Simulation summary

According to r2SCAN meta-GGA, Ti3Zn3C (Fd-3m) has a modulus of elasticity in shear of 98 GPa and a modulus of elasticity of 239 GPa.
At the r2SCAN meta-GGA level, CaLaAgHgO4 (P2/m) shows a modulus of elasticity in shear of 22 GPa and a modulus of elasticity of 61 GPa.
At the r2SCAN meta-GGA level, rocksalt MnN shows a modulus of elasticity in shear of 131 GPa and a modulus of elasticity of 323 GPa.
According to r2SCAN meta-GGA, NiPt5GaAl (P4/mmm) has a modulus of elasticity in shear of 91 GPa and a modulus of elasticity of 242 GPa.
At the r2SCAN meta-GGA level, LiMgAl4V6O16 (C222_1) shows a modulus of elasticity in shear of 94 GPa and a modulus of elasticity of 242 GPa.
At the r2SCAN meta-GGA level, PtSnTe (Pca2_1) shows a modulus of elasticity in shear of 60 GPa and a modulus of elasticity of 152 GPa.
At the r2SCAN+rVV10 level, SnGeTe2 (R3m) shows a modulus of elasticity in shear of 24 GPa and a modulus of elasticity of 58 GPa.
According to r2SCAN+U+rVV10, CuReO4 (P-43m) has a modulus of elasticity in shear of 20 GPa and a modulus of elasticity of 56 GPa.
At the r2SCAN+rVV10 level, CaHgC4 (Fmmm) shows a modulus of elasticity in shear of 72 GPa and a modulus of elasticity of 174 GPa.
According to r2SCAN meta-GGA, HfW2B3 (Pnma) has a modulus of elasticity in shear of 203 GPa and a modulus of elasticity of 497 GPa.
According to r2SCAN meta-GGA, ThRu (Cmcm) has a modulus of elasticity in shear of 32 GPa and a modulus of elasticity of 89 GPa.
According to r2SCAN meta-GGA, AlZr3Si2Se3 (Pmmn) has a modulus of elasticity in shear of 76 GPa and a modulus of elasticity of 186 GPa.
According to r2SCAN meta-GGA, YScAl (I4/mmm) has a modulus of elasticity in shear of 38 GPa and a modulus of elasticity of 94 GPa.
According to r2SCAN meta-GGA, Sr2NiO4 (I4/mmm) has a modulus of elasticity in shear of 48 GPa and a modulus of elasticity of 129 GPa.
According to r2SCAN meta-GGA, LuBiMg2O6 (R3) has a modulus of elasticity in shear of 79 GPa and a modulus of elasticity of 200 GPa.
At the DFT (PBEsol) level, Ni3ZnN (Pm-3m) shows a modulus of elasticity in shear of 78 GPa and a modulus of elasticity of 210 GPa.